Calculated properties

* tricalcium tungstate (P2_1/c, no. 14): derived from HSE06, and from the study of self-trapping (r2SCAN, with the carrier's self-interaction removed), with any spin-orbit correction theoretical E_g (incl. any SOC shift) − STH level depth 2.46 eV
* Cs2MgTe2 (Ibam, no. 72): derived from HSE06, and from the study of self-trapping (r2SCAN+rVV10, with the carrier's self-interaction removed), with any spin-orbit correction theoretical E_g (incl. any SOC shift) − STH level depth 2.76 eV